Simulation summary

When the (100) facet of Mg-Pd-Ga compound MgPdGa in Pnma (11.6 Å thick film) is calculated with DFT (LDA) (remark: doubtful: it includes the strain energy of another functional's geometry), the surface energy is 1.42 J/m².